* MgNi$_4$P$_2$ in R$\bar{3}$m, (11$\bar{2}$0) surface plane, 5.6 Å thin film: r²SCAN+rVV10 surface energy σ 1.71 J m⁻²
* MgZr4Zn in P4/mmm, (110) surface, 4.4 Å film: DFT-LDA (remark: doubtful: it includes the strain energy of another functional's geometry) surface energy σ 1.78 J m⁻²
* L12 VRh$_3$, (311) surface plane, 6.8 Å thin film: HSE12s (remark: doubtful: it includes the strain energy of another functional's geometry) surface energy σ 2.83 J m⁻²
* Mg$_2$ScPd$_2$ in P$\bar{3}$m1, (0001) surface plane, 11.0 Å thin film: HISS (remark: doubtful: it includes the strain energy of another functional's geometry) surface energy σ 0.76 J m⁻²
* MgZnTe$_2$ in Pna2$_1$, (100) surface plane, 11.4 Å thin film: HISS (remark: doubtful: it includes the strain energy of another functional's geometry) surface energy σ 0.31 J m⁻²
* YScCSe in R3m, (11$\bar{2}$0) surface plane, 8.9 Å thin film: r²SCAN+rVV10 surface energy σ 1.56 J m⁻²
* MoGeSi in P4/nmm, (100) surface plane, 5.1 Å thin film: r2SCAN meta-GGA surface energy σ 2.10 J m⁻²
* V$_5$GaAl$_2$ in I4/mmm, (100) surface plane, 3.7 Å thin film: PET-OMat-S (machine-learned potential) surface energy σ 1.80 J m⁻²
* L10 VPt, (110) surface plane, 9.4 Å thin film: BEEF-vdW surface energy σ 2.56 J m⁻²
* ZnGaSnSb$_3$ in Imm2, (100) surface plane, 8.8 Å thin film: DFT (PBEsol) surface energy σ 0.53 J m⁻²
* MgPd$_2$Ag$_6$ in C2/m, (001) surface plane, 18.0 Å thin film: EAM (force field) surface energy σ 1.27 J m⁻²
* SrAu$_4$CuGa$_2$ in R$\bar{3}$m, (10$\bar{1}$0) surface plane, 6.3 Å thin film: r2SCAN meta-GGA surface energy σ 0.92 J m⁻²